compound, theory, total density of states (TDOS) at EF [states/eV per atom], average vF [10⁵ m/s]
fluorite-type NiSi2, r2SCAN, 0.270, 6.620